{"formula": "Hf3TiS5Se3", "sg": "No. 8", "case": "free-standing 2D crystal, 1 layer", "xc": "HSEsol", "remark": "doubtful", "ionization potential [eV]": 6.46}
{"formula": "Na3Ba3As2Bi", "case": "thin film exposing the (10-10) face, about 7 Å thick (on the ordered crystal's own axes)", "xc": "HLE17", "ionization potential [eV]": 2.65}
{"formula": "CsCdBiBr6", "sg": "No. 149", "case": "(11-20) surface plane, 14.5 Å film", "xc": "DFT-PBEsol", "ionization potential [eV]": 6.77}
{"formula": "ZnRe2O8", "sg": "P-3m1", "case": "sheet, 1 layer", "xc": "HSE06+D3(BJ)", "ionization potential [eV]": 9.98}
{"formula": "ScOI (scandium oxyiodide)", "case": "S replacing O (site 2 of 2) in a sheet, 1 in 8", "xc": "hybrid DFT (HSE06)", "remark": "doubtful", "ionization potential [eV]": 6.48}
{"formula": "FrNa2Bi", "case": "thin film exposing the (010) face, about 8 Å thick (on the ordered crystal's own axes), with K for the outermost Na", "xc": "DFT-PBEsol", "ionization potential [eV]": 1.97}
{"formula": "TlTaSe3", "sg": "No. 62", "case": "(001) surface plane, 14.7 Å film", "xc": "hybrid DFT (HSE06)", "ionization potential [eV]": 5.49}
{"formula": "Pb2Ti3O8", "sg": "No. 12", "case": "(110) surface plane, 10.6 Å film", "xc": "HISS", "ionization potential [eV]": 6.64}